crystal	system	theory	remark	tungsten 4f7/2 electron binding energy below the Fermi level after calibration against a single experimental peak [eV]	ΔEB(W 4f7/2) relative to the substrate line [eV]
bare W(110) surface	surface W atom (bonded to 10 W, and to O of the adsorbate; 0.1 Å above the adsorbate-free surface's top heavy atom) beside intact adsorbed BuOH, 0.88 nm⁻² coverage	PBEsol ΔSCF on r²SCAN+rVV10 geometries	its lab check passed, but had no case like this	31.44	0.05